Computed values

SnO2 (space group P3221) / PBE / lattice parameter along the a axis 5.466 Å / length of lattice vector c 6.368 Å / density 4.556 g cm⁻³ / nearest-neighbor distance averaged over all atoms 1.963 Å / minimum distance between any two atoms 1.963 Å; vs experimental value: SnO2 (tetragonal, hexagonal or orthorhombic): density 6.95 g/cm³
K2NaGaP2 (potassium sodium gallium phosphide) (space group C2/c, No. 15) / PBE / lattice parameter along the a axis 9.253 Å / cell length b 14.63 Å / length of lattice vector c 6.435 Å
tetragonal perovskite PbTiO3, fluorine substituting for oxygen (F_O) (next to 1 Ti), 1 out of 18 / PBEsol / lattice parameter along the a axis 3.912 Å / length of lattice vector c 4.065 Å / mean shortest interatomic distance from the doping site 2.032 Å / relative change in mean atomic volume -1.635 %
Hf2ZrTi2N5 (hafnium zirconium titanium nitride) (space group R-3m, No. 166) / PBEsol / lattice parameter along the a axis 3.120 Å / length of lattice vector c 37.90 Å
LiOH (space group P4/nmm, No. 129), manganese substituting for lithium (Mn_Li), 1 out of 16 / rev-vdW-DF2 / lattice parameter along the a axis 3.543 Å / length of lattice vector c 4.361 Å / mean distance between the dopant and its 4 nearest neighbours 2.153 Å / relative change in mean atomic volume 2.917 %
AlS (aluminum sulfide), cadmium substituting for aluminum (Cd_Al) in a sheet, 1 out of 18 / r²SCAN / lattice parameter along the a axis 3.608 Å / out-of-plane distance between the outermost atoms 4.689 Å / mean distance between the dopant and its 4 nearest neighbours 2.578 Å / ΔA_atom/A_atom 1.694 %
rhombohedral Sb (space group R-3m), In substituting for Sb, 1 in 32 / PBE / lattice parameter along the a axis 4.358 Å / length of lattice vector c 11.55 Å / mean distance between the dopant and its 3 nearest neighbours 2.975 Å / relative change in mean atomic volume -0.862 %
demicheleite-(Br) (BiSBr), lead substituting for bismuth (Pb_Bi), doped with 12.5% lead / PBE+D3(BJ) / lattice parameter along the a axis 8.200 Å / cell length b 4.075 Å / length of lattice vector c 9.557 Å / mean distance between the dopant and its 5 nearest neighbours 2.905 Å / relative change in mean atomic volume -0.376 %
body-centered cubic Nb / LDA / lattice parameter along the a axis 3.249 Å; vs experimental value: a = 3.294 Å (bcc, 293 K, X-ray diffraction)
intermetallic LiNiAl2 (space group Fm-3m, No. 225) / PBE / lattice parameter along the a axis 5.896 Å / density 3.875 g cm⁻³ / nearest-neighbor distance averaged over all atoms 2.553 Å / minimum distance between any two atoms 2.553 Å
Ni2GeO4 (space group Fd-3m, No. 227) / PBEsol / lattice parameter along the a axis 8.199 Å; vs experimental value: a = 8.221 Å (spinel)
ZrTi3Si8 (zirconium titanium silicide) (space group C222, No. 21) / PBEsol / lattice parameter along the a axis 4.840 Å / cell length b 8.625 Å / length of lattice vector c 8.307 Å
Hf4CN3 (space group I4/mmm), B substituting for N (site 2 of 2), 6.67% B / r²SCAN / lattice parameter along the a axis 4.556 Å / length of lattice vector c 9.127 Å / mean distance between the dopant and its 6 nearest neighbours 2.283 Å / relative change in mean atomic volume 0.989 %
intermetallic Ta2NbIr (space group Fm-3m, No. 225) / r²SCAN / lattice parameter along the a axis 6.442 Å / density 16.08 g cm⁻³ / nearest-neighbor distance averaged over all atoms 2.789 Å / minimum distance between any two atoms 2.789 Å
Ir2PtNiSi4 (iridium platinum nickel silicide) (space group Pm, No. 6) / PBE / lattice parameter along the a axis 5.377 Å / cell length b 3.513 Å / length of lattice vector c 6.016 Å
GeAsSe, sheet / PBEsol / lattice parameter along the a axis 5.032 Å / cell length b 10.18 Å / out-of-plane distance between the outermost atoms 3.398 Å
WMoSe3Te (space group P3m1, No. 156), indium substituting for tungsten (In_W), 1 out of 4 / r²SCAN+D3(BJ) / lattice parameter along the a axis 3.394 Å / length of lattice vector c 13.32 Å / mean distance between the dopant and its 6 nearest neighbours 2.796 Å / relative change in mean atomic volume 2.377 %
HfNbC2 (hafnium niobium carbide) (space group P4/mmm, No. 123), tantalum substituting for hafnium (Ta_Hf), 1 out of 8 / r²SCAN / lattice parameter along the a axis 3.212 Å / length of lattice vector c 4.539 Å / mean distance between the dopant and its 6 nearest neighbours 2.241 Å / relative change in mean atomic volume -0.680 %
Zr2CN (space group R-3m, No. 166), sulfur substituting for nitrogen (S_N), 1 out of 7 / PBEsol / lattice parameter along the a axis 3.295 Å / length of lattice vector c 16.18 Å / mean distance between the dopant and its 6 nearest neighbours 2.474 Å / relative change in mean atomic volume 3.116 %
HfWO4 (hafnium tungsten oxide) (space group P2_1, No. 4) / PBEsol / lattice parameter along the a axis 5.027 Å / cell length b 4.996 Å / length of lattice vector c 5.263 Å / density 10.97 g cm⁻³ / nearest-neighbor distance averaged over all atoms 2.047 Å / angle between the a and c axes of the conventional cell 102.4 deg
HfTi5N6 (hafnium titanium nitride) (space group C2/m, No. 12) / PBEsol / lattice parameter along the a axis 15.64 Å / cell length b 3.015 Å / length of lattice vector c 5.223 Å
NbWAl10 (space group P312), Cd substituting for Al (site 1 of 5), 10% Cd / r²SCAN / lattice parameter along the a axis 5.036 Å / length of lattice vector c 8.828 Å / mean distance between the dopant and its 12 nearest neighbours 2.876 Å / relative change in mean atomic volume 4.257 %
In2SeS (space group P-6m2, No. 187), arsenic substituting for selenium (As_Se), 1 out of 8 / PBE+D3(BJ) / lattice parameter along the a axis 3.975 Å / length of lattice vector c 16.20 Å / mean distance between the dopant and its 3 nearest neighbours 2.580 Å / relative change in mean atomic volume -0.250 %
Ta3Nb3AsP5 (space group Cm, No. 8) / PBEsol / lattice parameter along the a axis 11.82 Å / cell length b 3.339 Å / length of lattice vector c 9.989 Å / density 9.227 g cm⁻³ / nearest-neighbor distance averaged over all atoms 2.517 Å / angle between the a and c axes of the conventional cell 106.4 deg